First-principles data

[PBE+D3(BJ)] VAsBr (P3m1), +2% uniaxial strain along [1-100], other dimensions held: magnetic moment = 0.28 Bohr magnetons per atom